Computed values

Si(001)(2×1)-H, band of the rock of SiH2 bonded to two Si (the lower in wavenumber of 2 such; one mode per cell) at the reacting site before the step H* + H* → H2(g) (with one atom from each of two neighbouring top atoms that aren't dimerised (SiH-H and SiH-H); each site atom also has an outer H), lateral cell size 2.4 nm² | r²SCAN+rVV10 (remark: not checked against measurements; this method's intensities are noisy on Si and Ge, and weak ones by twofold or more; less sure, as it couples to atoms that were held) | IR intensity per cell with the field normal to the surface 0.0 km/mol
α-cristobalite SiO2(101) with 4.9 single silanols per nm², band of the O-H stretch of OH bonded to Hf (the 3rd highest in wavenumber of 3 such; one mode per cell) at the reacting site before the step Hf-O-H* + SiCl4 → Hf-O-SiCl3* + HCl (earlier: HfCl4 binds at O-H and loses Cl as HCl, then H2O replaces the grafted group's Cl with OH, releasing HCl (three times)), 1.6 nm² cell | rev-vdW-DF2 (remark: not checked against measurements) | IR intensity per cell with the field normal to the surface 18 km/mol